CdK₂O₂ in No. 60 / r²SCAN / K0: 47 GPa
Ba₃Mo₂O₇ in No. 139 / r²SCAN0 / maximum local magnetic moment: 1.01 μ_B / μ_0M_s: 0.00 T
KNa2GaS3 in P21/c / r²SCAN / V/N: 24.4 Å^3/atom
anorthite (Al₂CaO₈Si₂) in No. 2 / HSE06 / computed minimum vertical gap between the valence and conduction bands: 6.77 eV
antiperovskite CSc₃Sn / the Boltzmann equation for a metal (on r²SCAN's electron-phonon coupling, with PBEsol's spin-orbit correction) / electron mean free path at 300 K: 8.0 nm / electron-phonon resistivity ρe-ph at T = 300 K: 25.48 micro-ohm cm / r2SCAN resistivity of a square wire of width 8 nm at 300 K, including any spin-orbit correction: 58.7 micro-ohm cm / τ_Drude (300 K, r2SCAN, SOC-corrected where applicable): 21.3 fs / r2SCAN electrical resistivity anisotropy ratio (max/min, including any SOC correction): 1.00 / phonon-limited resistivity at 300 K along the most conductive direction (r2SCAN, with any spin-orbit correction): 25.48 micro-ohm cm
HfNTi(201) surface in No. 65 / r²SCAN / specific surface energy: 2.32 J/m2
α-rhombohedral B / r²SCAN / ρ_calc: 2.48 g/cm^3 / decomposition energy (negative if stable): 0 meV/atom / cohesive energy: 6.19 eV/atom [lab value: B (rhombohedral, R-3m): density 2.3 g/cm³ (293 K); B (β-rhombohedral, R-3m): cohesive energy 554 kJ/mol (sublimation enthalpy)]
Mg2CoCr3S8 in R-3m / r²SCAN / ρ_calc: 3.37 g/cm^3 / decomposition energy (negative if stable): 37 meV/atom / cohesive energy: 4.13 eV/atom
Ga₄Sb₂SnTe in No. 82 / Meep, on r²SCAN with the gap of HSE06 / flat-lens zone efficiency η under 365 nm illumination: 11.3 %
CuHg2AlS4 in I-4 / r²SCAN+rVV10 / ΔHf: -0.59 eV/atom
MoN₂Na in No. 61 / r²SCAN (remark: the magnetic order is undecided) / net magnetization: 0.00 Bohr magnetons per atom
Li₆MgPb₂ in No. 164 / r²SCAN / RMS Fermi velocity vF,rms: 6.32 10⁵ m/s / plasma frequency along the a axis: 3.35 eV / b-axis plasma energy ħω_p: 3.35 eV / ωp,c: 2.63 eV
ZrMoAl in Cmcm / r²SCAN / ΔHf: -0.37 eV/atom
ScWC2 in R-3m, (10-14) surface / r²SCAN / specific surface energy: 1.33 J/m2
OsRu₂V₅(314) surface in No. 139 / r²SCAN+rVV10 / specific surface energy: 3.59 J/m2
Ba2Cd3Bi4 in Cmce, (131) surface / r²SCAN / specific surface energy: 0.45 J/m2
K₃Se₅(010) surface in No. 1 / r²SCAN (remark: may be polar) / specific surface energy: 0.19 J/m2
As₂Ba₂Ge in No. 14 / HSE06 with spin-orbit coupling where it matters, over all directions / CBM effective mass: 0.57 mₑ
BaO₆RuTe in No. 149 / r²SCAN / ΔHf: -1.71 eV/atom
YCoGe2 in Cmcm / r²SCAN / ΔHf: -0.61 eV/atom
B2 MgRh / r²SCAN, with independent particles / extinction coefficient κ of the film at a wavelength of 193 nm: 1.34 / Re(ñ) of the film at 193 nm: 1.00
Li4GeO4 in Cmcm, temperature: 300, mass of: Li, mass: 23.0 / Boltzmann equation in r²SCAN, with Li's mass set to 23 / orientation-averaged phonon thermal conductivity at 300 K from the Boltzmann transport equation using r²SCAN and a modified mass for one element: 7.25 W m⁻¹ K⁻¹ / lattice thermal conductivity along the most conductive direction at 300 K (BTE, r2SCAN, atomic mass of one element changed): 8.55 W m⁻¹ K⁻¹ / smallest principal component of the lattice thermal conductivity tensor at 300 K from the Boltzmann transport equation with r²SCAN and a modified mass for one element: 6.40 W m⁻¹ K⁻¹ / ratio of maximum to minimum directional lattice thermal conductivity at 300 K from the Boltzmann transport equation with r2SCAN and an altered atomic mass for one element: 1.33 / mean phonon thermal conductivity of the isotopically pure crystal at 300 K from the Boltzmann transport equation in r2SCAN, with the mass of one element altered: 7.38 W m⁻¹ K⁻¹ / r²SCAN BTE mode-averaged phonon linewidth normalized by frequency at 300 K with mass substitution on one element: 2.70 %
O₂RbSc(0001) surface in No. 194 / r²SCAN / specific surface energy: 0.64 J/m2
Ce2In3Ge3 in Pmmm / r²SCAN / V/N: 23.1 Å^3/atom